LuₓTb₁₋ₓVO₄ (x = 0.5) in I4₁/amd, tetragonal, randomly mixed alloy; r2SCAN meta-GGA; ⟨d_NN(Lu–O)⟩: 2.34 Å; ⟨d_NN(Tb–O)⟩: 2.37 Å
Al2SiO in I-42d, (110) surface, ending in Al over Al; r2SCAN meta-GGA; vacuum work function: 4.11 eV
Pd₃YS₄ (111) surface in Pm-3n, cubic, top layer a half layer of Y, then Pd₃S₄; r2SCAN meta-GGA; vacuum work function: 4.70 eV
rhombohedral Cr2S3 in R-3, (11-26) surface, ending in 3 S over Cr; r2SCAN meta-GGA; surface energy: 0.79 J/m2
C₁₈H₁₀FeN₆Pd in Pnnm, orthorhombic; r²SCAN+rVV10; hull distance: 350 meV per atom; cohesive energy (E_coh): 5.37 eV atom⁻¹; mass density: 1.85 g/cm3
Fe₂GdSi₂ (103) surface in I4/mmm, tetragonal, top layer Fe, then Si; r2SCAN meta-GGA; vacuum work function: 3.83 eV
Al₄P₆S₁₈ in C2, monoclinic, P vacancy (V_P), 4c site at fractional coordinates (0.19, 0.19, 0.17), growth optimized for forming this defect; r²SCAN+rVV10 with HSE06 band edges (remark: further charges may be stable); midgap formation energy: 1.90 eV
TlNdS2 in R-3m; r²SCAN+rVV10 with HSE06 band edges; p-type pinning level above the valence band edge: -0.23 eV; depth of the n-type pinning level below E_C: 0.88 eV
PdSe₈Cl₂ in Pbca, orthorhombic; r²SCAN+rVV10; E_exf: 18.6 meV/Å²; exfoliation energy: 73 meV per atom; monolayer ionization energy: 5.87 eV; electron affinity E_EA of the free-standing monolayer: 4.18 eV
YF3, Na migration by the interstitial mechanism, orthorhombic, charge +1; HSE06 hybrid DFT (remark: this method missed its lab check); ΔE_m ([0 1 0] direction): 1.18 eV
AlCuP₂Se₆ in R3, rhombohedral, interstitial H atom (Hᵢ), at the chemical potential limit most favorable to the defect; r²SCAN+rVV10 with HSE06 band edges; formation energy E_f of the defect with charge +1 for a Fermi level at the top of the valence band: 0.30 eV; formation energy E_f of the defect with charge 0 for a Fermi level at the top of the valence band: 2.22 eV; formation energy E_f of the defect with charge -1 for a Fermi level at the top of the valence band: 2.67 eV
AuLaBaSeS₂ in Cmcm, orthorhombic, S vacancy (V_S); HSE06 hybrid DFT (remark: further charges may be stable); (0/2+) thermodynamic transition level above the valence band edge: 0.84 eV; (0/2+) thermodynamic transition level below the conduction band edge: 1.59 eV